Simulation summary

PtIr2Cu3 (P-6m2), +2.25% biaxial strain in the (0001) plane / DFT-r2SCAN / cell parameter a 2.734 Å / c-axis length 12.68 Å / mass density 15.58 g/cm3 / average distance from each atom to its closest neighbor 2.631 Å / distance from platinum to the closest atom in its first coordination shell 2.662 Å / longest center-to-vertex distance in the Pt coordination polyhedron 2.734 Å
Hf4C3N (P4/mmm) / DFT-r2SCAN / cell parameter a 3.259 Å / c-axis length 9.245 Å / mass density 12.92 g/cm3 / average distance from each atom to its closest neighbor 2.286 Å
CaPdO3 (P6322) / DFT-HSE06 / cell parameter a 5.448 Å / c-axis length 5.278 Å / mass density 4.761 g/cm3 / average distance from each atom to its closest neighbor 2.075 Å
PdPbF6 (R-3) / DFT-r2SCAN (remark: doubtful: two programs disagree under PBEsol) / cell parameter a 5.310 Å